Computed values

With r²SCAN with half a core hole, we obtain for an O atom (neighbours Ga at 1.86 Å (which has 4 O), Ga at 1.86 Å (4 O), In at 2.17 Å (5 O)) in amorphous InGaZnO4 of low density (5.24 g/cm³) (defect-free, quenched sample 3, 1 eV broadening, energy scale calibrated to ZnO's measured peak) (remark: not checked against measurements; a learned potential made the glass) a X-ray absorption cross-section σ at O K-edge peak 1 of 3 of 0.86 Mb, a maximum cross-section σ_max of O K-edge absorption peak 2 of 3 of 1.16 Mb and an O K-edge XAS peak height (absolute cross section, 3rd of 3 peaks) of 0.75 Mb.